amorphous InGaO_x (In/Ga = 2/1), O atom (bonded to 3 In and 1 Ga; 3.38 Å from the defect) at an O vacancy holding one H (charge +1; as H on metal; the missing O was bonded to 4 In; nearest metals In at 2.2 Å, In at 2.2 Å, In at 2.4 Å, In at 2.6 Å and In at 3.6 Å) | HSE06 on r2SCAN geometries (remark: such values missed their lab check; a learned potential made the glass) | ¹⁷O QCC (C_Q): -1.68 MHz